Calculations on Ti4TaCo5 intermetallic (space group P4/mmm, #123) with r²SCAN yield a plasma frequency of 3.85 eV, a rms Fermi velocity of 3.55 ×10⁵ m/s, a resistivity times mean free path of 13.5 ×10⁻¹⁶ Ω m², a lowest plasma frequency of 3.27 eV, a highest plasma frequency of 4.11 eV and a resistivity times mean free path along best axis of 11.8 ×10⁻¹⁶ Ω m². With r²SCAN, we obtain for TiCuGe2 (titanium copper germanide) (space group P4/nmm, #129) a plasma frequency of 4.23 eV, a rms Fermi velocity of 4.47 ×10⁵ m/s, a resistivity times mean free path of 13.3 ×10⁻¹⁶ Ω m², a lowest plasma frequency of 3.53 eV, a highest plasma frequency of 4.54 eV and a resistivity times mean free path along best axis of 11.9 ×10⁻¹⁶ Ω m². With r²SCAN, we obtain for La8PdCu2 (space group C2/m) a plasma frequency of 2.44 eV, a rms Fermi velocity of 2.83 ×10⁵ m/s, a resistivity times mean free path of 24.8 ×10⁻¹⁶ Ω m², a lowest plasma frequency of 1.86 eV, a highest plasma frequency of 2.86 eV and a resistivity times mean free path along best axis of 18.4 ×10⁻¹⁶ Ω m². With r²SCAN+rVV10, we obtain for Rb2CoMnS4 (rubidium cobalt manganese sulfide) (space group Fddd, #70) a plasma frequency of 0.28 eV, a rms Fermi velocity of 0.89 ×10⁵ m/s, a resistivity times mean free path of 634 ×10⁻¹⁶ Ω m², a lowest plasma frequency of 0.18 eV, a highest plasma frequency of 0.39 eV and a resistivity times mean free path along best axis of 366 ×10⁻¹⁶ Ω m².